First-principles data

With PW91, we obtain for the (1 0 0) facet of ordered NaCl₀.₆I₀.₄ (C2/m) (6.1 Å film) an ionisation energy of 5.65 eV.
With HSE06@PBE, we obtain for the (0 0 1) facet of ordered Rb₀.₅Li₀.₅F (C2/c) (3.9 Å film) an ionisation energy of 7.85 eV.
With LDA, we obtain for the (112̄0) facet of ordered Mg₀.₅Zn₀.₅O (P3m1) (4.9 Å film) an ionisation energy of 5.97 eV.
With WC, we obtain for the (0 1 0) facet of SnGe₅ (Imm2) (6.2 Å film, hydrogen-capped) an ionisation energy of 4.30 eV.